Calculated properties

[DFT-r2SCAN] LiSbF6 (R-3, No. 148), 121Sb Mössbauer spectrum: Sb isomer shift relative to InSb = 10.26 mm/s, Sb quadrupole coupling constant = 0.21 mm/s, principal EFG component V_zz at the Sb site = -0.48 ×10²¹ V/m², EFG asymmetry parameter η at the Sb site = 0.00
[r2SCAN+U] Mn3WO6 (R3): pressure coefficient of the band gap dE_g/dP = -42.7 meV/GPa, calculated derivative of the band gap with respect to ln V = 6.07 eV, calculated hydrostatic deformation potential of the lowest direct gap (dE/d ln V) = 4.99 eV, slope of ln(magnetic moment) vs. ln(volume) = 0.07, bulk modulus under hydrostatic loading = 142 GPa
[DFT-r2SCAN] AlCr2VB4 (Pmmm, No. 47): elastic shear modulus = 201 GPa, Young's modulus of elasticity = 457 GPa, Poisson's coefficient ν = 0.13, density ρ = 5.29 g/cm3, bulk modulus under hydrostatic loading = 206 GPa, universal anisotropic index = 0.09
[DFT-r2SCAN] Ca6In5N (R-3c): average net Bader charge per Ca atom = 1.35 e, average net Bader charge per In atom = -1.20 e, average net Bader charge per N atom = -2.10 e
[DFT-r2SCAN] Nb2Rh3Zn (P4/mmm): optical reflectivity R at 450 nm = 56 %, optical reflectivity R at 550 nm = 61 %, optical reflectivity R at 633 nm = 61 %, optical reflectivity R at 650 nm = 62 %
[DFT-HSE06] Rb3NaPu2O9 (P-3m1): calculated direct gap E_g^dir = 2.80 eV
[DFT-r2SCAN] ZnZrGe2 (P4/nmm, No. 129): compression modulus = 112 GPa
[r2SCAN+U] Mn3OF5 (P1, No. 1): net magnetic moment μ = 0.00 μB/atom
[r2SCAN+rVV10 shifted to the HSE06 gap] C14H18 (P2_1/c, No. 14): refractive index at 589 nm for light polarized along b = 1.66, refractive index at 589 nm in a direction 35° from the a axis = 1.67, refractive index n for 589 nm light polarised at 13° to the c axis = 1.83
[r2SCAN+rVV10] C16H15ClN4O2 (P-1): energy above the ground-state hull = 222 meV atom⁻¹, E_coh per atom = 5.01 eV/atom, density ρ = 1.54 g/cm3
[DFT-r2SCAN] Mg4Rh7P6 (Im-3m): unscreened free-electron (Drude) plasma energy = 2.45 eV, lowest plasmon energy = 20.35 eV, total solar absorptance of an opaque surface = 48 %, VLT (10 nm film) = 20 %, mean imaginary part of the interband dielectric function from 800 to 2500 nm = 21
[DFT-r2SCAN] ZnAg5Sc6 (Cmmm, No. 65): mean Bader atomic volume of scandium = 12.2 Å^3, mean Bader atomic volume of silver = 27.7 Å^3, mean Bader atomic volume of zinc = 24.7 Å^3